DFT results

compound	symmetry	method	result
TiW	C2/m, monoclinic	r2SCAN	max. atomic moment 0.39 μB; volume magnetization μ0M 0.00 T; absolute spin polarisation at the Fermi level 0.00 %; magnetic energy difference ΔE = E_other − EFM (lowest-energy other order) -7 meV per magnetic atom
TlCuZrS3(010) surface	Cmcm, orthorhombic	r2SCAN	E_vac − E_VBM 4.0 eV